First-principles data

Calculations on Co2TaGa (space group Fm-3m) with r²SCAN yield an average Bader volume of Co of 12.8 Å³, an average Bader volume of Ta of 13.4 Å³ and an average Bader volume of Ga of 12.6 Å³.
Calculations on Sr2ZnO2Cl2 (space group I4/mmm) with r²SCAN yield an average Bader volume of Sr of 16.9 Å³, an average Bader volume of Zn of 9.5 Å³, an average Bader volume of O of 13.3 Å³ and an average Bader volume of Cl of 28.3 Å³.
Calculations on strontium bismuth nitride (Sr4Bi2N) (space group I4/mmm) with r2SCAN+rVV10 yield an average Bader volume of Sr of 20.9 Å³, an average Bader volume of Bi of 59.8 Å³ and an average Bader volume of N of 20.2 Å³.
With r²SCAN, we obtain for Eu3Al2Ge4 (space group C2/m) an average Bader volume of Eu of 20.9 Å³, an average Bader volume of Al of 10.3 Å³ and an average Bader volume of Ge of 30.7 Å³.
With r2SCAN+rVV10, we obtain for Tl2ReBr4Cl2 (space group C2/m) an average Bader volume of Tl of 30.1 Å³, an average Bader volume of Re of 14.2 Å³, an average Bader volume of Br of 31.6 Å³ and an average Bader volume of Cl of 27.3 Å³.
With r²SCAN, we obtain for hafnium nickel arsenide (Hf3Ni3As4) (space group I-43d) an average Bader volume of Hf of 13.4 Å³, an average Bader volume of Ni of 12.9 Å³ and an average Bader volume of As of 19.8 Å³.
With r2SCAN+rVV10, we obtain for NiSbTe3 (space group C2/m) an average Bader volume of Ni of 12.6 Å³, an average Bader volume of Sb of 28.5 Å³ and an average Bader volume of Te of 30.8 Å³.
With r²SCAN, we obtain for Pd3PtAg intermetallic (space group C2/m) an average Bader volume of Pd of 15.2 Å³, an average Bader volume of Pt of 16.7 Å³ and an average Bader volume of Ag of 15.0 Å³.
With r²SCAN, we obtain for Er2(SeO3)3 (space group P-1) an average Bader volume of Er of 12.6 Å³, an average Bader volume of Se of 15.8 Å³ and an average Bader volume of O of 15.1 Å³.
Calculations on Sm3Rh intermetallic (space group Pnma) with r²SCAN yield an average Bader volume of Sm of 27.2 Å³ and an average Bader volume of Rh of 32.2 Å³.
With r²SCAN, we obtain for Co2CrGe Heusler alloy an average Bader volume of Co of 11.5 Å³, an average Bader volume of Cr of 9.7 Å³ and an average Bader volume of Ge of 13.3 Å³.
Calculations on calcium zinc cobalt oxide (Ca3ZnCoO6) (space group C2/c) with r2SCAN+U yield an average Bader volume of Ca of 11.2 Å³, an average Bader volume of Zn of 9.9 Å³, an average Bader volume of Co of 6.5 Å³ and an average Bader volume of O of 12.5 Å³.
Calculations on Zr3Al5 (space group I4/mmm) with r²SCAN yield an average Bader volume of Zr of 17.1 Å³ and an average Bader volume of Al of 18.9 Å³.
Calculations on La3In3Al2 intermetallic (space group Cmcm) with r²SCAN yield an average Bader volume of La of 26.5 Å³, an average Bader volume of In of 32.6 Å³ and an average Bader volume of Al of 22.5 Å³.
With r²SCAN, we obtain for Pd6AuAl2 (space group Fmmm) an average Bader volume of Pd of 17.4 Å³, an average Bader volume of Au of 17.5 Å³ and an average Bader volume of Al of 6.1 Å³.
With r²SCAN, we obtain for Hf5CoZn4 intermetallic (space group P4/mmm) an average Bader volume of Hf of 16.1 Å³, an average Bader volume of Co of 18.2 Å³ and an average Bader volume of Zn of 18.6 Å³.
Calculations on Sr2Pd3Sb2As (space group Immm) with r²SCAN yield an average Bader volume of Sr of 19.4 Å³, an average Bader volume of Pd of 23.2 Å³, an average Bader volume of Sb of 26.0 Å³ and an average Bader volume of As of 28.8 Å³.
Calculations on calcium gallium phosphide (CaGa2P2) (space group R-3m) with r²SCAN yield an average Bader volume of Ca of 13.5 Å³, an average Bader volume of Ga of 17.4 Å³ and an average Bader volume of P of 28.3 Å³.
Calculations on BaMgSbF7 (space group P21/c) with r²SCAN yield an average Bader volume of Ba of 24.8 Å³, an average Bader volume of Mg of 4.6 Å³, an average Bader volume of Sb of 16.7 Å³ and an average Bader volume of F of 15.1 Å³.
With r2SCAN+rVV10, we obtain for thallium lead uranium selenide (Tl2Pb2USe6) (space group C2/m) an average Bader volume of Tl of 31.5 Å³, an average Bader volume of Pb of 25.8 Å³, an average Bader volume of U of 19.0 Å³ and an average Bader volume of Se of 34.6 Å³.
Calculations on CrMnCo2 intermetallic (space group I4/mmm) with r²SCAN yield an average Bader volume of Cr of 11.0 Å³, an average Bader volume of Mn of 11.6 Å³ and an average Bader volume of Co of 12.7 Å³.
Calculations on lithium chromium uranium telluride (Li3Cr2UTe6) (space group C2/m) with r2SCAN+rVV10 yield an average Bader volume of Li of 4.1 Å³, an average Bader volume of Cr of 12.9 Å³, an average Bader volume of U of 22.7 Å³ and an average Bader volume of Te of 40.3 Å³.
Calculations on CrNi12Ga3 intermetallic (space group P4/mmm) with r²SCAN yield an average Bader volume of Cr of 9.6 Å³, an average Bader volume of Ni of 11.2 Å³ and an average Bader volume of Ga of 10.9 Å³.
With r2SCAN+rVV10, we obtain for C8H7N3S2 (space group P212121) an average Bader volume of C of 9.4 Å³, an average Bader volume of H of 4.5 Å³, an average Bader volume of N of 14.0 Å³ and an average Bader volume of S of 30.0 Å³.
Calculations on CsCuIF (space group P3m1) with r2SCAN+rVV10 yield an average Bader volume of Cs of 37.1 Å³, an average Bader volume of Cu of 16.8 Å³, an average Bader volume of I of 43.2 Å³ and an average Bader volume of F of 15.9 Å³.
Calculations on ErCo12B6 (space group R-3m) with r²SCAN yield an average Bader volume of Er of 14.9 Å³, an average Bader volume of Co of 10.3 Å³ and an average Bader volume of B of 7.7 Å³.
With r²SCAN, we obtain for Ni2Pt8Cu intermetallic (space group C2/m) an average Bader volume of Ni of 9.9 Å³, an average Bader volume of Pt of 15.9 Å³ and an average Bader volume of Cu of 10.1 Å³.
Calculations on magnesium gallium niobium nitride (Mg2GaNbN4) (space group Pmn21) with r²SCAN yield an average Bader volume of Mg of 5.3 Å³, an average Bader volume of Ga of 9.6 Å³, an average Bader volume of Nb of 11.6 Å³ and an average Bader volume of N of 17.4 Å³.
With r²SCAN, we obtain for zirconium copper indium carbide (Zr4CuInC2) (space group P-6m2) an average Bader volume of Zr of 14.2 Å³, an average Bader volume of Cu of 21.8 Å³, an average Bader volume of In of 29.1 Å³ and an average Bader volume of C of 14.8 Å³.
With r²SCAN, we obtain for SrCaSn intermetallic (space group P4/nmm) an average Bader volume of Sr of 25.3 Å³, an average Bader volume of Ca of 16.7 Å³ and an average Bader volume of Sn of 66.4 Å³.
Calculations on CaZnCoF6 (space group P-31c) with r2SCAN+U yield an average Bader volume of Ca of 12.0 Å³, an average Bader volume of Zn of 8.5 Å³, an average Bader volume of Co of 9.1 Å³ and an average Bader volume of F of 14.6 Å³.
Calculations on MnFe3Ga intermetallic (space group P21/m) with r²SCAN yield an average Bader volume of Mn of 11.9 Å³, an average Bader volume of Fe of 12.4 Å³ and an average Bader volume of Ga of 13.9 Å³.